Computed values

At the PBEsol on HSE06 geometries level, Al on In's site next to Zn on In's site in bixbyite In2O3 (space group Ia-3) (charge 0, spin 1/2, on the In site with 6 O at a mean 2.18 Å and the In site with 6 O at a mean 2.19 Å, about C1 symmetry, nucleus: In with 6 O at 2.13 to 2.27 Å, 4.89 Å from the atom with the most spin) (remark: a lower, rearranged state exists; the sign means little, as η is near 1) shows a NQCC of ¹¹⁵In of -93.6 MHz. At the PBEsol on HSE06 geometries level, an oxygen divacancy (V_O–V_O) in monoclinic indium gallium zinc oxide (space group P2/m, monoclinic) (Ga and Zn ordered in rows, charge +1, spin 1/2, on the O site with 3 In and 1 Zn at a mean 2.12 Å and the O site with 3 In and 1 Zn at a mean 2.12 Å, about C2h symmetry, nucleus: In with 4 O at 2.17 to 2.26 Å, 3.3 Å from the atom with the most spin, mean of 2 alike) (remark: this charge is never the stable one) shows a NQCC of ¹¹⁵In of 228 MHz and a spin-up minus spin-down electron count in the atom's Voronoi cell of 0.066 electrons. According to r2SCAN on HSE06 geometries, In at a substitutional site (In_C) in cubic carbon (space group Fd3̄m, cubic) (charge 0, spin 1/2, about C3v symmetry, nucleus: In with 12 C at 1.89 to 2.61 Å, part of the defect, 1.95 Å from the atom with the most spin) has a NQCC of ¹¹⁵In of 754 MHz and a spin-up minus spin-down electron count in the atom's Voronoi cell of 0.070 electrons. At the DFT-HSE06 level, a pair made of a substitutional In impurity at the Ga site and a substitutional Zn impurity at the Ga site (In_Ga–Zn_Ga) in wurtzite gallium mononitride (charge 0, spin 1/2, about Cs symmetry, nucleus: In with 4 N at 2.10 to 2.12 Å, part of the defect, 5.0 Å from the atom with the most spin) shows a NQCC of ¹¹⁵In of 51.7 MHz, an asymmetry of the EFG tensor of 0.77, a spin-up minus spin-down electron count in the atom's Voronoi cell of 0.003 electrons, a Ns↑ − Ns↓ in the atom's PAW sphere of -0.003 electrons, a p-projected spin magnetization within the atom's PAW sphere of 0.005 electrons and an atomic d spin population ρd (PAW sphere) of 0.005 electrons.